Formula  Symmetry  System  Theory  Remark  Semilocal ionisation energy [eV]  Semilocal electron affinity [eV]
nickel metavanadate  #12  (0 0 1) surface  r2SCAN+U+rVV10  -  7.06  4.54
Bi₂O(SeO₃)(SeO₄)  #14  (0 0 1) surface  r2SCAN+rVV10  -  8.81  5.43
Hg₂(S₂)(SO₄)  #11  (1 0 1̄) surface  r2SCAN+rVV10  the crystal distorts in a learned potential  7.12  4.88
Sn(SO₄)F₂  #14  (0 1 0) surface  r2SCAN+rVV10  -  9.94  6.51
ordered Cs₀.₅Li₀.₅ZnAlTe₃  #20  (0 1 0) surface  r2SCAN+rVV10  -  1.16  -0.23
Nb₂O₃(SO₄)₂  #155  (0001) surface  r2SCAN+rVV10  -  9.68  6.95
Sn2GeS6  P-31m  (0001) surface  r2SCAN+rVV10  -  6.93  5.41
GaTi₄Ge₂SbO₁₆  #51  (0 0 1) surface  r2SCAN+rVV10  -  7.95  6.16
SrBi₄ZnO₁₂  #11  (0 0 1) surface  r2SCAN+rVV10  -  8.40  7.12
Mg₃WN₄  #31  (0 1 0) surface  r2SCAN+rVV10  about 1.5 eV less on a face of like energy  6.33  2.64
Na₃LiP₂O₇  #20  (0 0 1) surface  r2SCAN+rVV10  -  6.31  0.45
BeNiF6  R-3  (01-12) surface  r2SCAN+rVV10  -  10.55  8.81